Calculated properties

crystal; case; functional; remark; reaction threshold energy from thermochemistry at 0 K [eV]
the gas-phase dissociative electron attachment e⁻ + YCl3(NHMe2) → YCl3⁻ + HNMe2; -; r2SCAN-D4//ωB97X-D3(BJ); not checked against measurements; 0.08
e + W(CO)5(NH3) → CO + W(CO)4(NH3)+ + 2e (dissociative ionization, gas phase); -; r2SCAN-D4//ωB97X-D3(BJ); not checked against measurements; 9.51
gas-phase DI channel e⁻ + CHClBr → 2e⁻ + CHCl⁺ + Br; -; ωB97M-V//ωB97X-D3(BJ); not checked against measurements; 12.00
gas-phase dissociative electron attachment e⁻ + Ti(NEtMe)4 → Ti(NEtMe)3⁻ + NEtMe; -; ωB97M-V//ωB97X-D3(BJ); not checked against measurements; 3.06
the gas-phase dissociative ionization e⁻ + GeCp2 → GeCp⁺ + Cp + 2 e⁻; -; PBE0-D3(BJ)//ωB97X-D3(BJ); not checked against measurements; 7.80
CoO⁺ + OH⁻ channel in the electron-impact ion-pair dissociation of gas-phase CoO(OH); -; CCSD(T)//ωB97X-D3(BJ); "not checked against measurements; some of this molecule's thresholds have a large triples correction"; 10.88
gas-phase ion-pair formation e⁻ + GeH2(NCMe) → GeH(NCMe)⁺ + H⁻ + e⁻; NCMe: acetonitrile; CCSD(T)//ωB97X-D3(BJ); not checked against measurements; 8.35
loss of neutral NH3 on electron ionization of gas-phase Cu(NH3) to leave Cu⁺ and 2 free electrons; -; CCSD(T)//ωB97X-D3(BJ); not checked against measurements; 8.32
the gas-phase dissociative electron attachment e⁻ + InHF → InH⁻ + F; -; r2SCAN-D4//ωB97X-D3(BJ); not checked against measurements; 3.36
electron-attachment-induced cleavage of vapor-phase SiHFI2 into neutral SiHFI and the atomic iodine anion; -; CCSD(T)//ωB97X-D3(BJ); not checked against measurements; 0.18
reaction VO2Br(g) + e⁻ → VO2⁺(g) + Br⁻(g) + e⁻; -; r2SCAN-D4//ωB97X-D3(BJ); not checked against measurements; 9.09
gas-phase reaction e + SeBr → Se⁺ + Br + 2e; -; r2SCAN-D4//ωB97X-D3(BJ); not checked against measurements; 12.28
the gas-phase dissociative ionization e⁻ + Mo(EtCp)2 → Mo(EtCp) + EtCp⁺ + 2 e⁻; -; B2GP-PLYP-D3(BJ)//ωB97X-D3(BJ); "not checked against measurements; a ground state's spin is unsure"; 13.62
the gas-phase ion-pair formation e⁻ + Mo(CO)3(NH3) → Mo(CO)2(NH3)⁻ + CO⁺ + e⁻; -; B2GP-PLYP-D3(BJ)//ωB97X-D3(BJ); not checked against measurements; 15.96
gas-phase ion-pair formation e⁻ + GeH3(vinyl) → GeH3⁻ + C2H3⁺ + e⁻; -; ωB97M-V//ωB97X-D3(BJ); not checked against measurements; 10.45
reaction HfH2Cl2(g) + e⁻ → HfHCl2⁺(g) + H⁻(g) + e⁻; -; r2SCAN-D4//ωB97X-D3(BJ); not checked against measurements; 10.11
gas-phase ion-pair formation e⁻ + InH(NMe2)2 → In(NMe2)2⁺ + H⁻ + e⁻; -; B2GP-PLYP-D3(BJ)//ωB97X-D3(BJ); "not checked against measurements; a ground state's spin is unsure"; 8.68
gas-phase dissociative electron attachment e⁻ + InMe(OMe) → In(OMe) + CH3⁻; -; r2SCAN-D4//ωB97X-D3(BJ); not checked against measurements; 0.77
gas-phase dissociative ionization e⁻ + SbH2(NHMe) → SbH(NHMe)⁺ + H + 2 e⁻; -; CCSD(T)//ωB97X-D3(BJ); not checked against measurements; 9.57
reaction WH4(g) + e⁻ → WH3⁺(g, rearranged) + H⁻(g) + e⁻; -; r2SCAN-D4//ωB97X-D3(BJ); "not checked against measurements; a ground state's spin is unsure"; 10.95
reaction GeOCl2(g) + e⁻ → GeOCl⁺(g) + Cl⁻(g) + e⁻; -; ωB97M-V//ωB97X-D3(BJ); not checked against measurements; 9.21
gas-phase dissociative electron attachment e⁻ + Co(EtCp)2 → Co(EtCp)⁻ + EtCp; -; PBE0-D3(BJ)//ωB97X-D3(BJ); not checked against measurements; 2.81
gas-phase ion-pair formation e⁻ + HfCl2(NEtMe) → HfCl(NEtMe)⁺ (rearranged) + Cl⁻ + e⁻; -; PBE0-D3(BJ)//ωB97X-D3(BJ); not checked against measurements; 7.77
reaction VOBr(g) + e⁻ → VBr⁺(g) + O⁻(g) + e⁻; -; PBE0-D3(BJ)//ωB97X-D3(BJ); not checked against measurements; 12.28